Computed values

r²SCAN+rVV10 gives KOsWO6 (Ima2, no. 46) a computed lowest direct bandgap of 0.98 eV.
r²SCAN+rVV10 predicts that Pb5Mg2Te2I10 (P-3m1, no. 164) has a formation energy per atom of -0.81 eV per atom.
r²SCAN0 gives Ra2BaCl6 (P-3m1, no. 164) a computed electronic band gap of 7.57 eV.
r²SCAN gives scheelite zirconium orthogermanate a density ρ of 6.02 g/cc, an energy relative to competing phases of -15 meV/atom and a cohesive energy of the solid of 6.29 eV per atom.
r²SCAN predicts that cadmium metaborate (CdB2O4) (C2, no. 5) has a density ρ of 5.32 g/cc and a cohesive energy of the solid of 5.77 eV per atom.
r²SCAN+U predicts that ZnVSiO4 (Imma) has a net spin moment of 0.00 Bohr magnetons per atom.
r²SCAN gives KNaCoFe2O5 (P21, no. 4) a maximum local moment m_max of 3.49 μB, a saturation magnetisation μ_0M_s of 0.00 T and a min(E_non-FM) − EFM of -260 meV per magnetic atom.
r²SCAN predicts that Li13Sn5 (P-3m1, no. 164) has a density ρ of 3.51 g/cc, an energy relative to competing phases of -1 meV/atom, a cohesive energy of the solid of 2.48 eV per atom and a density of states at the Fermi energy of 0.17 per eV per atom. Experimentally, Li13Sn5 (P-3m1) has a density of 3.46 g/cm³.